{"formula": "bare TiN(100)", "case": "reaction [C4H9S]* + ZrCp(NMe2)3 → NMe2* + [C4H9S]Zr(C5H5)(NMe2)2 (ZrCp(NMe2)3 = (cyclopentadienyl)tris(dimethylamido)zirconium) at a full inhibitor layer of butanethiol (bound by BuSH → C4H9S* + ½ H2; 5.6 per nm²), 1.78 nm² cell, gas at 10 Pa", "xc": "transition-state theory on optB88-vdW//r²SCAN+rVV10", "remark": "not checked against measurements; a structure isn't fully relaxed; from a constrained structure, not a true saddle; the reference layer relaxed to a lower form; with estimated vibrations", "log10 of the forward rate constant from the adsorbed state (s⁻¹) at 250 °C": -66.8}
{"formula": "amorphous SiO₂ with 4.1 OH/nm²", "case": "reaction O-[C10H23Si]* + HfCl4 → O-HfCl3* + [C10H23Si]Cl at a full inhibitor layer of (dimethylamino)dimethyl(octyl)silane (bound by SiMe2(nOct)(NMe2) + H* → SiC10H23* + C2H7N; 2.8 per nm²), less one molecule per cell,, surface cell area 1.45 nm², p = 10 Pa", "xc": "transition-state theory on optB88-vdW//r²SCAN+rVV10", "remark": "not checked against measurements; an unconfirmed saddle; one patch of a glass that a learned potential made; the reference layer relaxed to a lower form; the separated products may be too high; the slab has a lower form; with estimated vibrations", "log10 of the net rate per site in s⁻¹ at 150 °C, ignoring competing reactions": -14.3, "log10 of the net rate per site in s⁻¹ at 250 °C, ignoring competing reactions": -11.6, "log10 of the net rate per site in s⁻¹ at 350 °C, ignoring competing reactions": -9.8}
{"formula": "Ru (0001), bare", "case": "reaction Hf(MeCp)2Me(OMe) → C14H19HfO* + H* (by C-H scission; Hf(MeCp)2Me(OMe) = methoxo(methyl)bis(methylcyclopentadienyl)hafnium), A = 1.01 nm² per cell", "xc": "r²SCAN+rVV10", "remark": "this method missed its lab check on barriers; crowded by its periodic images; other bonds change too; the adsorbed molecule has a nearly broken bond", "activation energy from the adsorbed state [eV]": 0.14}
{"formula": "amorphous HfO₂ with 6.7 OH/nm²", "case": "reaction O-H* + ZrCl4 → O-ZrCl3* + HCl at a full inhibitor layer of butanethiol (bound by BuSH + OH* → C4H9S* + H2O; 3.3 per nm²), less one molecule per cell,, surface cell area 1.19 nm², p = 10 Pa", "xc": "transition-state theory on r²SCAN+rVV10", "remark": "not checked against measurements; an unconfirmed saddle; one patch of a glass that a learned potential made; the separated products may be too high; with estimated vibrations", "log10 of the net rate per site in s⁻¹ at 150 °C, ignoring competing reactions": 1.0, "log10 of the net rate per site in s⁻¹ at 250 °C, ignoring competing reactions": 3.5, "log10 of the net rate per site in s⁻¹ at 350 °C, ignoring competing reactions": 3.7}
{"formula": "Cu (111), bare", "case": "reaction [C6H6N]* + TiBr4 → Br* + [C6H6N]TiBr3 at a full inhibitor layer of aniline (bound by aniline → C6H6N* + ½ H2; 5.4 per nm²), surface cell area 1.48 nm², p = 10 Pa", "xc": "transition-state theory on optB88-vdW//r²SCAN+rVV10", "remark": "not checked against measurements; a lower path may exist; from a constrained structure, not a true saddle; with estimated vibrations", "log10 of the forward rate constant from the adsorbed state (s⁻¹) at 400 °C": -32.6}
{"formula": "amorphous Al₂O₃ with 7.2 OH/nm²", "case": "reaction WOCl4 → WOCl3* + Cl* at a full inhibitor layer of aniline (bound by aniline + OH* → C6H6N* + H2O; 4.5 per nm²), less one molecule per cell,, surface cell area 1.11 nm², p = 10 Pa", "xc": "transition-state theory on optB88-vdW//r²SCAN+rVV10", "remark": "not checked against measurements; from a constrained structure, not a true saddle; one patch of a glass that a learned potential made; the product can fall back, so it assumes a further step that takes 1 s; the slab has a lower form; with estimated vibrations", "log10 of the net rate per site in s⁻¹ at 250 °C, ignoring competing reactions": -24.7, "log10 of the net rate per site in s⁻¹ at 400 °C, ignoring competing reactions": -22.5, "log10 of the net rate per site in s⁻¹ at 550 °C, ignoring competing reactions": -21.1}
{"formula": "W (110), bare", "case": "reaction AlCl3 → AlCl2* + Cl* at a full inhibitor layer of aniline (bound by aniline → C6H6N* + ½ H2; 2.7 per nm²), A = 1.48 nm² per cell", "xc": "rev-vdW-DF2//r²SCAN+rVV10", "remark": "not checked against measurements; the inhibitors move aside, over an unknown barrier", "energy of the transition state with respect to the separated reactants [eV]": -0.76, "activation energy from the adsorbed state [eV]": 0.84, "ΔE, separated reactants → adsorbed products [eV]": -1.00}
{"formula": "bare Mo(110)", "case": "(tert-butylimido)tris(dimethylamido)tantalum adsorbed on a full inhibitor layer of (dimethylamino)trimethylsilane (bound by SiMe3(NMe2) → SiC5H14N* + ½ H2; 2.0 per nm²), 1.54 nm² cell", "xc": "transition-state theory on optB88-vdW//r²SCAN+rVV10", "remark": "not checked against measurements; with estimated vibrations", "common logarithm of k_des in s⁻¹ for the molecularly adsorbed species leaving intact at 150 °C": 10.0, "common logarithm of k_des in s⁻¹ for the molecularly adsorbed species leaving intact at 250 °C": 11.9}